{"compound": "CaGe3Te4", "space_group": "R3m, No. 160", "method": "r2SCAN+rVV10", "density-of-states mass of the electrons [mₑ]": 0.48, "electron mass in the lightest direction [mₑ]": 0.15, "electron mass in the heaviest direction [mₑ]": 0.42, "electrons' distance to the next band at their edge [eV]": 0.00, "density-of-states mass of the holes [mₑ]": 2.84, "hole mass in the lightest direction [mₑ]": 0.44}
{"compound": "TiOF2", "space_group": "C2/m, No. 12", "method": "DFT-r2SCAN", "volume [Å³ per atom]": 12.8}
{"compound": "Ca2Pd3Be", "space_group": "R-3m, No. 166", "method": "DFT-r2SCAN", "net magnetic moment [μB per atom]": 0.00}
{"compound": "NaSbTe2", "space_group": "R-3m", "system": "temperature: 600, carriers: holes, doping: 19", "method": "AMSET in PBEsol with spin-orbit coupling", "Seebeck coefficient with 10¹⁹ holes per cm³ at 600 K by AMSET [μV/K]": 541}